Calculated properties

With r2SCAN ΔSCF on HSE06 geometries, we obtain for an As atom (bonded to 1 Al at 2.44 Å, 1 As at 2.49 Å, 1 Ga at 2.59 Å and 1 In at 2.70 Å; 4.8 Å from the defect's centre; 1.1 Å into the In0.5Ga0.5As from the interface) at a regular As-As bond with added H (charge +1; 1.4 Å into the In0.5Ga0.5As from the interface) in a stack of Al₂O₃ film on the As-terminated In₀.₅Ga₀.₅As(001) substrate (remark: atoms' shifts narrowly missed their lab check; one small model of the interface; the alloy is an ordered stand-in) an As 3d core-level shift relative to the mean binding energy inside defect-free In₀.₅Ga₀.₅As of 0.49 eV. With LDA, we obtain for a stack of MoSe2, MoSe2 and WSe2 (bottom to top) in AbA BaB CbC stacking (sites lettered from the bottom, anions in capitals, strained to a common lattice) (remark: not checked against measurements) a vacuum-aligned VBM (upper-side vacuum) of -5.121 eV and an E_CBM w.r.t. the vacuum above the top surface of -4.160 eV.